DFT results

ZnCl2 (R-3m), sheet, 4 layers; RPBE+D3(BJ); electron affinity 3.34 eV
Ga2AlAs3 (P3m1), (11-20) surface, 10.1 Å film; PBE+D3(BJ); electron affinity 4.30 eV
ordered Hf0.5Zr0.5O2(100) surface (Pmmn), 7.1 Å film; PBE0@PBE; electron affinity 1.12 eV
PbSe (Cmcm), 2D slab, 1 layer; DFT-PBEsol; electron affinity 3.34 eV; vs experimental value: PbSe (Fm-3m): electron affinity = 4.2 eV
Ge3Bi3SbAs2Se12, sheet; DFT-HSE06 (remark: doubtful); electron affinity 4.59 eV
α-cristobalite GeO2(001) surface (P4_12_12), 9.0 Å film; DFT-PBE; electron affinity 5.81 eV
alpha-quartz SiO2(0001) surface, 10.9 Å film; DFT (LDA); electron affinity 4.95 eV; vs experimental value: SiO2 (phase not stated): electron affinity = 0.9 eV
ordered As2S1.5Se1.5 (Cm), 2D slab, 2 layers; PBE+D3(BJ) (remark: doubtful); electron affinity 4.20 eV